Calculated properties

r2SCAN meta-GGA run on CeTh7O16 in Fm-3m, (111) surface (remark: on the first side of (111), O next to Th, H to O) finished: energy of H2O's fragments side by side in the try's functional = -0.79 eV
r2SCAN meta-GGA run on orthorhombic ZnIn2GeN4 in Pmn21, no. 31, (110) facet (remark: on (110), O next to In, H to N) finished: energy of H2O's fragments side by side in the try's functional = -1.88 eV